Calculated properties

With r2SCAN meta-GGA, we obtain for Nb5As4 [I4/m, #87] a magnetization M of 0.00 μ_B/atom.